| Compound | Case | Functional | Remark | Transition-state level, with the zero of energy at the separated reactants [eV] | Activation barrier from the adsorbed state [eV] |
|---|---|---|---|---|---|
| hydroxylated monoclinic ZrO2(-111) facet bearing 4.5 bridging OH groups per square nanometer | reaction [C4H9S]* + Ru(EtCp)2 → EtCp* + [C4H9S]Ru(EtCp)* (Ru(EtCp)2 = bis(ethylcyclopentadienyl)ruthenium) at a full inhibitor layer of butanethiol (bound by BuSH + OH* → C4H9S* + H2O; 3.0 per nm²), less one molecule per cell,, 1.33 nm² cell | r²SCAN+rVV10 | not checked against measurements; from a constrained structure, not a true saddle | 1.08 | 2.14 |